[DFT (r2SCAN)] LiBaAs in P6₃/mmc: net magnetization = 0.00 μ_B/atom
[DFT-PBE] SrAu2O4 in I41/a: net magnetization = 0.00 μ_B/atom
[DFT-PBE] Rb₂LiNdH₅ in P4/nmm (remark: 4f moments left out): net magnetization = 0.00 μ_B/atom
[DFT (r2SCAN)] LaLuPt2 in Cmcm: net magnetization = 0.00 μ_B/atom
[DFT (r2SCAN)] BaCaCuMnO₅ in P4/nmm (remark: the magnetic order is undecided): net magnetization = 0.00 μ_B/atom
[DFT (r2SCAN)] BaNi5Si3 in Cmcm: net magnetization = 0.00 μ_B/atom
[DFT-PBE] NaB₃O₅ in Fdd2: net magnetization = 0.00 μ_B/atom
[DFT (r2SCAN)] La₂Mn₃FeSi₄ in P4̄m2: net magnetization = 0.27 μ_B/atom
[r2SCAN+U] FeOCl in I4₁md: net magnetization = 0.00 μ_B/atom
[DFT (r2SCAN)] BaPbUO₆ in Cmcm: net magnetization = 0.00 μ_B/atom
[DFT (r2SCAN)] NaCu4Te3 in R3m: net magnetization = 0.00 μ_B/atom
[r2SCAN+rVV10] BaBi₂ in P2₁/m: net magnetization = 0.00 μ_B/atom
[DFT (r2SCAN)] Au₂BeGa₂ in P3m1: net magnetization = 0.00 μ_B/atom
[DFT-PBE] OsBe in Pm3̄m: net magnetization = 0.00 μ_B/atom
[r2SCAN+U] KMnO₂ in Pmmn: net magnetization = 0.00 μ_B/atom
[r2SCAN+rVV10] Ca₃La₂Sb₄ in P3̄m1: net magnetization = 0.00 μ_B/atom